When ZnPSe2S in #2 is calculated with PBEsol+D3(BJ), the atomic volume is 20.4 A^3/atom.